Task: estimate the DFT (PBEsol) result for orthorhombic CrFe10V3 [Amm2].
Answer: calculated density 8.055 g cm⁻³, nearest-neighbor distance averaged over all atoms 2.415 Å, a 4.018 Å, unit cell dimension b 4.018 Å, c-axis lattice parameter 19.50 Å and mean Cr–neighbor distance (8 nearest neighbors) 2.464 Å

Q: What does DFT (r2SCAN) give for HfZrO [Cmmm]?
A: The calculated density is 10.05 g cm⁻³, the nearest-neighbor distance averaged over all atoms is 2.192 Å, the mean Zr–neighbor distance (3 nearest neighbors) is 2.274 Å and the mean Hf–neighbor distance (3 nearest neighbors) is 2.244 Å.

Task: estimate the hybrid DFT (HSE06) result for tetragonal BeMgP4Pb2 [I-4].
Answer: calculated density 5.114 g cm⁻³, nearest-neighbor distance averaged over all atoms 2.339 Å, a 5.663 Å, c-axis lattice parameter 11.58 Å and mean Pb–neighbor distance (4 nearest neighbors) 2.606 Å

Task: estimate the DFT (r2SCAN) result for SrMnO3 [Pm-3m].
Answer: calculated density 5.758 g cm⁻³, nearest-neighbor distance averaged over all atoms 2.058 Å and mean Mn–neighbor distance (6 nearest neighbors) 1.901 Å

Task: estimate the hybrid DFT (HSE06) result for AgAlSeS [I212121].
Answer: calculated density 4.447 g cm⁻³, nearest-neighbor distance averaged over all atoms 2.378 Å, a 5.792 Å, unit cell dimension b 5.949 Å, c-axis lattice parameter 10.66 Å and mean S–neighbor distance (4 nearest neighbors) 2.429 Å

Task: estimate the DFT (r2SCAN) result for Sc6Cd5Si [Cmmm].
Answer: calculated density 5.653 g cm⁻³, nearest-neighbor distance averaged over all atoms 2.937 Å, a 4.918 Å, unit cell dimension b 14.86 Å, c-axis lattice parameter 6.913 Å and mean Cd–neighbor distance (8 nearest neighbors) 3.037 Å

Q: What does DFT (r2SCAN) give for hexagonal Ag3Cu3La2Sr [P-62m]?
A: The calculated density is 6.968 g cm⁻³, the nearest-neighbor distance averaged over all atoms is 2.811 Å, the a is 7.850 Å, the c-axis lattice parameter is 3.928 Å, the mean Cu–neighbor distance (3 nearest neighbors) is 2.617 Å and the mean Ag–neighbor distance (3 nearest neighbors) is 2.617 Å.

Task: estimate the r²SCAN+D3(BJ) result for triclinic NbS4Se4Sn2Ta [P-1].
Answer: calculated density 5.591 g cm⁻³, nearest-neighbor distance averaged over all atoms 2.550 Å, a 7.002 Å, unit cell dimension b 7.142 Å, c-axis lattice parameter 7.169 Å and mean Nb–neighbor distance (6 nearest neighbors) 2.534 Å